Computed values

Within HSE06 hybrid DFT, tetragonal O3W [P-421m, tetragonal] (-1.6% uniaxial strain along [001]) is found to have a calculated band gap of 2.72 eV. Experiment gives unstrained O3W (P21/c) a band gap of 2.7 eV (indirect).
Within HSE06 hybrid DFT, V2MoO8 [Cmm2] (+0.75% uniaxial strain along [100]) is found to have a calculated band gap of 2.03 eV.
monoclinic C12H12S4 [P21/c, monoclinic] (at 2 GPa) was studied in DD-RSH-CAM, where its calculated band gap equals 2.95 eV.
monoclinic BrC3ClTe3 [P21/c, monoclinic] (at 4 GPa) was studied in DFT-LDA, where its calculated band gap equals 0.67 eV.